Computed values

crystal  space group  system  theory  result
Ba2S  P4/nmm  neutral barium interstitial (Ba_i), cell size N_atoms = 24  r²SCAN+SOC  near-Fermi-level density of states (DOS, window half-width ≈ 0.4 eV) 0.718 states/eV per atom
paramontroseite VO2  Pnma  niobium incorporated on the vanadium sublattice (Nb_V), 1-in-8 replacement  r2SCAN meta-GGA  near-Fermi-level density of states (DOS, window half-width ≈ 0.4 eV) 0.402 states/eV per atom; spin polarisation of the electronic states near the Fermi level 99.98 %; cell spin magnetic moment 8 μ_B; maximum spin magnetic moment on a single atom 1.168 μ_B
Pt3Li4Si  R32  bismuth incorporated on the silicon sublattice (Bi_Si), 1-in-4 replacement  r2SCAN meta-GGA  near-Fermi-level density of states (DOS, window half-width ≈ 0.4 eV) 0.257 states/eV per atom
LaCa3Sr2Te6  C2/m  barium incorporated on the strontium sublattice (Ba_Sr), 1-in-6 replacement  SG4  near-Fermi-level density of states (DOS, window half-width ≈ 0.4 eV) 0.296 states/eV per atom